First-principles data

We ran TASK on a •N≡Ga2Al dangling bond with an added F, near the interface of Si₃N₄ on polar-face Al₀.₂₅Ga₀.₇₅N (distance from interface 2 1.1 Å, within Al₀.₂₅Ga₀.₇₅N, (0001̄) N-face in contact with Si₃N₄) (remark: one site in one model; shallow levels aren't counted; a lower structure may be missing; the passivant doesn't stay bonded at the defect; the defect moves or rebonds away from this site; the carrier is trapped on other atoms nearby) and found that its stable charge with the Fermi level at the VBM of Al0.25Ga0.75N is 4 e and its stable charge with the Fermi level at the CBM of Al0.25Ga0.75N is -2 e.
When a gallium dangling bond back-bonded to three N atoms with an O atom added, near the interface of Al₂O₃ on Al₀.₂₅Ga₀.₇₅N(0001) (distance from interface 1 0.8 Å, within Al₀.₂₅Ga₀.₇₅N, (0001) Ga-face in contact with Al₂O₃) is calculated with r²SCAN (remark: one site in one model; shallow levels aren't counted; a lower structure may be missing; the passivant also bonds to other atoms), the stable charge with the Fermi level at the VBM of Al0.25Ga0.75N is 1 e and the stable charge with the Fermi level at the CBM of Al0.25Ga0.75N is -1 e.
We ran HSE06 on interstitial H near SiO₂ on polar Al₀.₂₅Ga₀.₇₅N faces (0.0 Å into the amorphous SiO2 from interface 2, the N face, (000-1), of Al0.25Ga0.75N against SiO2, bonded to 1 O at charge +1, bonded to 1 N at charge -1) (remark: one site in one model; shallow levels aren't counted; the H stays a proton, with its electrons on the stack's own atoms; its depth differs with its charge) and found that its stable charge with the Fermi level at the VBM of Al0.25Ga0.75N is 1 e and its stable charge with the Fermi level at the CBM of Al0.25Ga0.75N is -1 e.